DFT results

compound	symmetry	functional	hole mass (harmonic mean over directions) [m_e]
Al1 B2 N4 Y1	P3m1	LDA	1.229